Simulation summary

compound, symmetry, theory, ρ_calc [g/cc], E_hull (compound itself excluded from the hull) [meV per atom], cohesion energy [eV atom⁻¹], DOS at the Fermi level [per eV per atom]
Mg5Au2 intermetallic, No. 72, r²SCAN, 6.29, 14, 2.65, 0.35